With r2SCAN+U, we obtain for cuprite Cu2O a formation energy of -0.57 eV/atom. Measurements on Cu2O (Pn-3m) find a formation enthalpy of -40.3 kcal/mol (cuprite, 298 K).
With r2SCAN meta-GGA, we obtain for Sc2NbVIr4Sb4 (space group I-4) a formation energy of -0.87 eV/atom.
With r2SCAN meta-GGA, we obtain for Al1 Co3 Si5 (space group Imm2, #44) a formation energy of -0.38 eV/atom.
With r2SCAN meta-GGA, we obtain for Ga3 S4 (space group Fd-3m, #227) a formation energy of -0.61 eV/atom.